DFT results

diamond cubic Si [Fd-3m], Co on Si's site, charge 0, spin 1/2, about C3v symmetry, nucleus: Si with 1 Co at 2.31 Å and 3 Si at 2.35 Å, 2.31 Å from the atom with the most spin by HSE06 (remark: not fully relaxed; may be spin-contaminated; the isotropic part lacks core polarization) => Fermi-contact hyperfine coupling a for silicon-29 -47.7 MHz, anisotropic ²⁹Si hyperfine constant b (A∥ = a + 2b) -8.78 MHz